Calculated properties

r2SCAN+rVV10 gives a film of NbN(100) (Fm-3m) on Li<sub>2</sub>AgSb(100) (F-43m) (remark: this method failed a lab check: work of separation) a work of separation of 1.20 J/m².

r2SCAN+rVV10 gives a film of Y<sub>2</sub>Si<sub>2</sub>O<sub>7</sub>(110) (C2/m) on BaTiO<sub>3</sub>(100) (P4mm) a work of separation of 1.47 J/m², a shortest distance across of 2.01 Å and an interface dipole of -0.408 eV.

r2SCAN+rVV10 gives Fm-3m LuS(100) on Im-3m Nb(100) a work of separation of 2.10 J/m², a shortest distance across of 2.55 Å and a contact potential of -1.14 eV.

r2SCAN+rVV10 predicts that a film of YSi<sub>2</sub>(103) (I4<sub>1</sub>/amd) on Ti<sub>3</sub>AlC<sub>2</sub>(0001) (P6<sub>3</sub>/mmc) has a work of separation of 3.55 J/m², a shortest distance across of 2.48 Å and a contact potential of -0.430 eV.

r2SCAN+rVV10 predicts that the Pt(001)–PbF<sub>2</sub>(111) interface (remark: this method failed a lab check: a work of adhesion's change between two substrates) has a work of separation of 0.890 J/m², a work of adhesion (at most twice the metal's surface energy) of 0.887 J/m² and a contact angle of 130 degrees.

r2SCAN+rVV10 predicts that a film of FeSe<sub>2</sub>(101) (Pnnm) on CuGaSe<sub>2</sub>(101) (I-42d) has a work of separation of 0.386 J/m², a shortest distance across of 2.31 Å and an interface dipole of -0.112 eV.

r2SCAN+rVV10 gives a film of Ni<sub>3</sub>S<sub>2</sub>(10-11) (R32) on ZrN(100) (Fm-3m) a work of separation of 1.96 J/m², a shortest distance across of 1.94 Å and a contact potential of 2.54 eV.

r2SCAN+rVV10 gives C2/c ZnSiO3(100) on I41/amd NbBO4(110) a work of separation of 1.03 J/m² and a shortest distance across of 1.98 Å.

r2SCAN+rVV10 predicts that the Tl(0001)–Zr-terminated CaZrO<sub>3</sub>(010) interface (remark: this method failed a lab check: a work of adhesion's change between two substrates) has a work of separation of 0.600 J/m², a work of adhesion (at most twice the metal's surface energy) of 0.596 J/m² and a contact angle of 74.2 degrees.

r2SCAN+rVV10 predicts that P-3m1 Ag2BaS2(10-11) on Cmcm La3TaO7(110) has a work of separation of 1.30 J/m², a shortest distance across of 2.45 Å and an interface dipole of 1.46 eV.

r2SCAN+rVV10 gives a film of Ca<sub>2</sub>GeO<sub>4</sub>(010) (Pnma) on MgMoN<sub>2</sub>(0001) (P6<sub>3</sub>/mmc) a work of separation of 2.13 J/m², a shortest distance across of 1.87 Å and an interface dipole of -1.86 eV.

r2SCAN+rVV10 gives a film of BaSe(100) (Fm-3m) on NdNbO<sub>4</sub>(110) (C2/c) a work of separation of 0.799 J/m², a shortest distance across of 2.72 Å and an interface dipole of 0.672 eV.

r2SCAN+rVV10 predicts that Pnma Ca2Sn(001) on Pcca BiGaO3(001), fit 2 has a work of separation of 1.43 J/m², a shortest distance across of 2.19 Å and an interface dipole of -1.40 eV.

r2SCAN+rVV10 predicts that a film of WC(10-10) (P-6m2) on ScTaO<sub>4</sub>(110) (P2/c), fit 2 (remark: this method failed a lab check: work of separation) has a work of separation of 1.10 J/m².

r2SCAN+rVV10 gives a film of Cs<sub>2</sub>TeBr<sub>6</sub>(100) (Fm-3m) on SrO<sub>2</sub>(001) (I4/mmm) a work of separation of 0.177 J/m², a shortest distance across of 2.97 Å and an interface dipole of -0.00832 eV.

r2SCAN+rVV10 gives Fm-3m NaI(100) on Fd-3m Si(110), fit 3 a work of separation of 0.307 J/m², a shortest distance across of 2.62 Å and an interface dipole of -1.27 eV.

r2SCAN+rVV10 predicts that a film of Ca<sub>2</sub>Sn(001) (Pnma) on Si<sub>3</sub>Ge(110) (P-4m2) [diamond structure (100)] has a work of separation of 1.55 J/m², a shortest distance across of 2.60 Å and an interface dipole of -1.97 eV.

r2SCAN+rVV10 predicts that a film of Si(100) (Fd-3m) on Li<sub>2</sub>O(111) (Fm-3m) has a work of separation of 0.972 J/m², a shortest distance across of 1.70 Å and an interface dipole of 3.63 eV.

r2SCAN+rVV10 gives a film of YSi<sub>2</sub>(001) (I4<sub>1</sub>/amd) on TaIr<sub>3</sub>(100) (Pm-3m), fit 2 a work of separation of 5.02 J/m², a shortest distance across of 2.27 Å and a contact potential of -0.496 eV.

r2SCAN+rVV10 predicts that a film of CaPtO<sub>3</sub>(110) (Cmcm) on InP(110) (F-43m) has a work of separation of 2.08 J/m², a shortest distance across of 1.62 Å and an interface dipole of 1.30 eV.

r2SCAN+rVV10 gives a film of RbNdO<sub>2</sub>(0001) (R-3m) on CuGaS<sub>2</sub>(101) (I-42d), fit 2 a work of separation of 0.196 J/m², a shortest distance across of 3.24 Å and an interface dipole of -2.20 eV.

r2SCAN+rVV10 gives a film of PdGe(011) (Pnma) on InSe(0001) (P6<sub>3</sub>/mmc) (remark: this method failed a lab check: work of separation) a work of separation of 0.362 J/m².

r2SCAN+rVV10 predicts that a film of ZnRh<sub>2</sub>O<sub>4</sub>(100) (Fd-3m) on HgI<sub>2</sub>(001) (P4<sub>2</sub>/nmc) has a work of separation of 0.979 J/m², a shortest distance across of 2.10 Å and an interface dipole of -0.397 eV.

r2SCAN+rVV10 predicts that a film of WTe<sub>2</sub>(001) (Pmn2<sub>1</sub>) on FeP<sub>2</sub>(010) (Pnnm), fit 2 (remark: this method failed a lab check: work of separation) has a work of separation of 0.340 J/m².